{"formula": "BaLaP2O8", "sg": "P-3m1", "case": "on the lattice of BaScP2O8", "xc": "hybrid DFT (HSE06)", "calculated band gap [eV]": 0.00}
{"formula": "HfSHCl", "sg": "R3m", "xc": "HSE06+D3(BJ)", "calculated band gap [eV]": 3.24}
{"formula": "C₁₆H₄Cl₄N₄", "sg": "P1̄", "case": "biaxially strained by -0.5% in the (010) plane", "xc": "HSE06+D3(BJ)", "calculated band gap [eV]": 2.29}
{"formula": "GaB₄NP₄", "sg": "R3m", "xc": "DFT-PBEsol", "calculated band gap [eV]": 0.00}